1. BaSrTiSnO6 (Pmm2, #25): LDA formation energy -3.04 eV/atom
2. MgZn2Te3 (P-4m2, #115), sheared by +2.25% between the [100] and [001] axes: PBE hole mass (harmonic mean over directions) 0.300 m_e